- Hf2CS [R3m]: DFT-r2SCAN (remark: doubtful) free-carrier plasma energy in the c direction 1.257 eV, ρλ along the c-axis 138.6 10⁻¹⁶ Ω m²
- BaSrZn2Sn2 [P-3m1]: DFT-PBEsol (remark: doubtful) free-carrier plasma energy in the c direction 0.824 eV, ρλ along the c-axis 209.7 10⁻¹⁶ Ω m²
- BaCaCu2Ag2 [P-3m1]: DFT-r2SCAN (remark: doubtful) free-carrier plasma energy in the c direction 2.842 eV, ρλ along the c-axis 34.42 10⁻¹⁶ Ω m²
- WPtAu intermetallic [I4mm, No. 107], at the lattice parameters of WPtNi: DFT-r2SCAN (remark: doubtful) free-carrier plasma energy in the c direction 5.522 eV
- BaLuPd2Ga2 intermetallic [P-3m1, No. 164]: DFT-r2SCAN (remark: doubtful) free-carrier plasma energy in the c direction 2.325 eV
- ordered Ba0.5Sr0.5AgGa [P-3m1, No. 164]: DFT-PBEsol (remark: doubtful) free-carrier plasma energy in the c direction 3.159 eV
- SrNiCuAl intermetallic [R3m, No. 160]: DFT-PBEsol (remark: doubtful) free-carrier plasma energy in the c direction 3.043 eV, ρλ along the c-axis 27.48 10⁻¹⁶ Ω m²
- YNiGe (yttrium nickel germanide) [P4/nmm, No. 129]: DFT-r2SCAN (remark: doubtful) free-carrier plasma energy in the c direction 2.495 eV
- BaPdZnGa intermetallic [R3m, No. 160]: DFT-r2SCAN (remark: doubtful) free-carrier plasma energy in the c direction 2.188 eV, ρλ along the c-axis 54.92 10⁻¹⁶ Ω m²
- NbCu2Pt intermetallic [P4/mmm, No. 123]: DFT-r2SCAN (remark: doubtful) free-carrier plasma energy in the c direction 4.778 eV, ρλ along the c-axis 8.170 10⁻¹⁶ Ω m²